First-principles data

According to r²SCAN+rVV10 and r²SCAN, ordered Mg0.5Zn0.5Te in P-4m2 has a maximum longitudinal piezoelectric coefficient e33* of 0.06 C m⁻², a max. longitudinal piezo coefficient d of 1.3 pC/N, a largest shear piezoelectric strain coefficient of 2.8 pC/N, an absolute value of the hydrostatic piezoelectric charge coefficient of 0.0 pC/N, a maximum longitudinal g coefficient of 17.1 mV m/N and a max. coupling kt² of 0.1 %.